Computed values

| Compound | Case | Theory | Remark | Energy of substitutional As above the most favourable As configuration there [eV] | Energy of substitutional As paired with an Rh-site vacancy, relative to the lowest-energy As state there [eV] |
|---|---|---|---|---|---|
| As interface diffusion at the Rh(111) ∥ α-Al₂O₃(0001) CSL interface (Al-terminated) | matched at 3:1 surface cells, rotated by 30°, Al2O3 strained by -2.2% and -2.2% | GGA-PBEsol | the same calculation in r2SCAN missed its lab check; an idealized interface; the cell's two interfaces act on each other across the thin layer | 0.00 | 0.18 |